First-principles data

DFT-PBE predicts that Li5N2H2(NH2) (P1, No. 1) has a magnetic moment per atom of 0.00 Bohr magnetons per atom.